{"compound": "non-crystalline As2Se3", "system": "one He atom, lowest-energy site in one cell, centered 2.98 Å from the nearest atom of the pristine glass, shortest contact He–Se 3.08 Å", "method": "r2SCAN on r2SCAN+rVV10 geometries", "remark": "not checked against measurements; a learned potential made the glass", "dissolution energy (referenced to the free gas, negative if favorable) [eV]": 0.06}
{"compound": "AlN(10-10) with one NH2 on each surface Al atom and one H on each surface N atom", "system": "surface N atom (bonded to 2 H and Al, and to Ti of the adsorbate; 0.1 Å above the adsorbate-free surface's top heavy atom; one of 2 alike) beside intact adsorbed TiCl4, adsorbate coverage of 1.08 per nm²", "method": "r2SCAN+rVV10", "length of the N–H bond [Å]": 1.02, "length of the N–Al bond [Å]": 1.88, "r(N_surf–Ti_ads) [Å]": 2.25}